DFT results

4H-CSi (space group No. 186), (10-10)-oriented surface, 5.3 Å film, hydrogen-capped by MACE-MPA-0 (machine-learned potential) -> surface energy relative to the bulk and H2 molecules -0.429 J/m²
Si, (110)-oriented surface, 3.9 Å film, hydrogen-capped by DFT (PBE) -> surface energy relative to the bulk and H2 molecules 0.129 J/m²
wurtzite GeSi, (11-20)-oriented surface, 5.9 Å film, hydrogen-capped by MACE-MPA-0 (machine-learned potential) -> surface energy relative to the bulk and H2 molecules 0.175 J/m²
SnGe (tin germanide) (space group No. 166), (11-20)-oriented surface, 8.6 Å film, hydrogen-capped by DFT (r2SCAN) (remark: doubtful: it includes the strain energy of another functional's geometry) -> surface energy relative to the bulk and H2 molecules 0.254 J/m²
α-Sn, (110)-oriented surface, 9.4 Å film, hydrogen-capped by DFT (LDA) (remark: doubtful: it includes the strain energy of another functional's geometry) -> surface energy relative to the bulk and H2 molecules 0.410 J/m²
diamond-cubic Ge (space group Fd-3m), (111) surface, 16.3 Å film, hydrogen-capped by PET-OMat-S (machine-learned potential) -> surface energy relative to the bulk and H2 molecules 0.217 J/m²
GeSi3 (space group No. 42), (100)-oriented surface, 7.8 Å film, hydrogen-capped by DFT (PBE) (remark: doubtful: it includes the strain energy of another functional's geometry) -> surface energy relative to the bulk and H2 molecules 0.206 J/m²
GeSiSn (space group No. 12), (110)-oriented surface, 7.9 Å film, hydrogen-capped by DFT (PBEsol) -> surface energy relative to the bulk and H2 molecules 0.435 J/m²
Ge3Si2Sn (space group No. 156), (11-20)-oriented surface, 8.1 Å film, hydrogen-capped by MACE-MPA-0 (machine-learned potential) -> surface energy relative to the bulk and H2 molecules 0.181 J/m²
Ge2Si (space group No. 12), (100)-oriented surface, 6.0 Å film, hydrogen-capped by DFT (PBE) -> surface energy relative to the bulk and H2 molecules 0.247 J/m²
Ge3Si (space group No. 156), (11-20)-oriented surface, 4.0 Å film, hydrogen-capped by optB88-vdW (remark: doubtful: it includes the strain energy of another functional's geometry) -> surface energy relative to the bulk and H2 molecules 0.374 J/m²
SnGe3 (tin germanide) (space group No. 160), (11-20)-oriented surface, 4.2 Å film, hydrogen-capped by r²SCAN+rVV10 (remark: doubtful: it includes the strain energy of another functional's geometry) -> surface energy relative to the bulk and H2 molecules 0.426 J/m²
SiSn (space group No. 44), (010)-oriented surface, 11.1 Å film, hydrogen-capped by SCAN (remark: doubtful: it includes the strain energy of another functional's geometry) -> surface energy relative to the bulk and H2 molecules 0.237 J/m²
GeSi2 (space group No. 15), (001)-oriented surface, 16.2 Å film, hydrogen-capped by DFT (PBE) -> surface energy relative to the bulk and H2 molecules 0.157 J/m²
SnSi3 (tin silicide) (space group No. 42), (010)-oriented surface, 4.8 Å film, hydrogen-capped by PET-MAD-S 1.6 (machine-learned potential) -> surface energy relative to the bulk and H2 molecules 0.372 J/m²
Ge2Si3Sn (space group No. 44), (100)-oriented surface, 8.0 Å film, hydrogen-capped by DFT (LDA) (remark: doubtful: it includes the strain energy of another functional's geometry) -> surface energy relative to the bulk and H2 molecules 0.115 J/m²
GeSi4Sn (space group No. 44), (010)-oriented surface, 12.0 Å film, hydrogen-capped by PET-MAD-S 1.6 (machine-learned potential) -> surface energy relative to the bulk and H2 molecules 0.251 J/m²
SnSi2 (tin silicide) (space group No. 44), (010)-oriented surface, 6.1 Å film, hydrogen-capped by BLYP -> surface energy relative to the bulk and H2 molecules 0.109 J/m²